Computed values

At the GGA-PBE level, tetragonal BTO [P4mm] (+1% uniaxial strain along [100], other dimensions held) (remark: doubtful) shows a direction-averaged hole mass m$_{h}$ (harmonic mean) of 1.281 m₀.
According to GGA-PBEsol, hexagonal carbon dioxide (CO$_{2}$) [P6$_{2}$22] (remark: doubtful) has a direction-averaged hole mass m$_{h}$ (harmonic mean) of 1.636 m₀.
According to GLLB-SC, monoclinic ordered Ga$_{0.5}$Al$_{0.5}$N [Cm] has a direction-averaged hole mass m$_{h}$ (harmonic mean) of 0.660 m₀.
At the rev-vdW-DF2 level, monoclinic Pb$_{3}$GeS$_{4}$ [Cm] (at 3 GPa) shows a direction-averaged hole mass m$_{h}$ (harmonic mean) of 0.218 m₀.
At the GGA-PBE level, pyrochlore yttrium hafnate [Fd$\bar{3}$m] (+0.5% uniaxial strain along [110]) (remark: doubtful: the differences between the cells may be largely numerical noise or rounding) shows a direction-averaged hole mass m$_{h}$ (harmonic mean) of 0.774 m₀.
At the r²SCAN level, trigonal ordered Ge$_{0.125}$Si$_{0.875}$C [P3m1] (+2% uniaxial strain along [0001], other dimensions held) shows a direction-averaged hole mass m$_{h}$ (harmonic mean) of 0.575 m₀, a strain energy of 7.129 meV/atom and a tension-positive uniaxial stress of 10.67 GPa.
At the r²SCAN level, rhombohedral Cd$_{2}$Hg$_{2}$ZnTe$_{5}$ [R3m] shows a direction-averaged hole mass m$_{h}$ (harmonic mean) of 0.088 m₀.
According to GGA-PBEsol, monoclinic indium(III) oxide (In$_{2}$O$_{3}$) [C2/m] (+2% biaxial strain in the (100) plane) (remark: doubtful) has a direction-averaged hole mass m$_{h}$ (harmonic mean) of 2.308 m₀.
At the GGA-PBEsol level, rhombohedral ordered Al$_{0.8}$In$_{0.2}$N [R$\bar{3}$m] shows a direction-averaged hole mass m$_{h}$ (harmonic mean) of 0.644 m₀.
At the rev-vdW-DF2 level, orthorhombic selenium monobromide (SeBr) [Aea2] (remark: doubtful) shows a direction-averaged hole mass m$_{h}$ (harmonic mean) of 1.336 m₀.
At the GGA-PBE level, 8H-silicon carbide (+0.8% biaxial strain in the (0001) plane) shows a direction-averaged hole mass m$_{h}$ (harmonic mean) of 0.612 m₀, a strain energy of 1.934 meV/atom and a mean in-plane stress σ$_{∥}$ (positive = tensile) of 4.466 GPa. Experiment gives unstrained SiC (α, P63mc) a hole mass of 1 m_e (weighted average).
According to mBJ, tetragonal LaScNb$_{2}$O$_{8}$ [I$\bar{4}$] (+3% uniaxial strain along [001]) (remark: doubtful) has a direction-averaged hole mass m$_{h}$ (harmonic mean) of 1.978 m₀.
According to revPBE, hexagonal ZrSiC$_{2}$ [P6$_{3}$mc] (-1% biaxial strain in the (0001) plane) has a direction-averaged hole mass m$_{h}$ (harmonic mean) of 0.626 m₀.
At the DFT-LDA level, monoclinic magnesium diselenite (MgSe$_{2}$O$_{5}$) [C2/c] shows a direction-averaged hole mass m$_{h}$ (harmonic mean) of 1.922 m₀.
According to r²SCAN, orthorhombic Rb$_{2}$SnAs$_{2}$ [Ibam] has a direction-averaged hole mass m$_{h}$ (harmonic mean) of 1.162 m₀.
At the r²SCAN level, BaSrMoWO8 [I-4] (on the lattice of BaCaMoWO8) (remark: doubtful) shows a direction-averaged hole mass m$_{h}$ (harmonic mean) of 2.598 m₀.